DFT results

Fe5Pd in P2/m by r2SCAN => lattice parameter a 4.174 Å, cell length b 2.926 Å, c 6.496 Å, density 8.528 g/cc, mean nearest-neighbor separation 2.473 Å, average distance d_avg from Pd to the 8 nearest atoms 2.574 Å
Zr6VGa2, (10-10) slab, ca. 13 Å thick, in the ordered crystal's own setting, outermost Ga sites occupied by Al by HISS => density of electronic states g(E) within roughly 0.2 eV on either side of the Fermi level 0.549 states/eV per atom, spin polarization around the Fermi energy -28.78 %, maximum site-projected spin moment 2.003 μ_B
CsCaHClF in Pmmm by PET-MAD-S 1.6 (machine-learned potential) => cell volume per atom 24.1 Å³ per atom
Fr3Bi (110) in Fm-3m, 13.3 Å thin film by HSE06 (remark: doubtful: the gap is so narrow that the bands may be crossed or inverted) => computed smallest direct gap 0.250 eV
Mo2GaC MAX phase in P63/mmc, Ag substituting for Mo, 6.25% Ag by r2SCAN => lattice parameter a 3.054 Å, c 13.23 Å, mean distance between the dopant and its 3 nearest neighbours 2.466 Å, relative change in volume per atom 0.923 %
Ca2MoWO8 in P2/c by r2SCAN => enthalpy of formation -2.83 eV/atom
In3AlAs4 in Amm2 by PBEsol => cell volume per atom 26.8 Å³ per atom
PtNi3O6 in R3, neutral Vac_O defect (site 2 of 2), 40 atoms/cell by r2SCAN => mean outward NN displacement Δr around the defect 0.008 Å, largest atomic shift in the host crystal 0.096 Å
iron (11-20) in P6/mmm, 3.8 Å thin film by MEAM (force field) => surface energy per unit area 2.05 J/m2; vs observed: Fe (phase not stated): mean surface energy 2.1 J/m² (generally measured just below melting point)
Ti2TaCu6 in P6/mmm, Li_Cu defect, doped with 8.33% lithium by r2SCAN+SOC => density of electronic states g(E) within roughly 0.4 eV on either side of the Fermi level 0.533 states/eV per atom
Ga2Se2Te in I41md, Ni_Ga defect, 1 out of 16 by HISS => total spin magnetic moment of the cell 1 μ_B, maximum site-projected spin moment 1.497 μ_B
SrVNiAs2 in I-4m2 by r2SCAN => density of electronic states g(E) within roughly 0.4 eV on either side of the Fermi level 0.484 states/eV per atom, spin polarization around the Fermi energy 40.38 %, maximum site-projected spin moment 1.546 μ_B
Ca2Ag2SeTeF2 in P4mm by HSE06 => cell volume per atom 19.8 Å³ per atom
FrLuS2 (11-20) in P63/mmc, 9.9 Å thin film by r2SCAN => ionisation energy 4.00 eV
NbMnPt14 in P4/mmm by HSE06 => density of electronic states g(E) within roughly 0.4 eV on either side of the Fermi level 0.642 states/eV per atom, spin polarization around the Fermi energy -13.03 %, maximum site-projected spin moment 4.354 μ_B
Ru7CoAl8 in Cmmm by HISS => density of electronic states g(E) within roughly 0.4 eV on either side of the Fermi level 0.491 states/eV per atom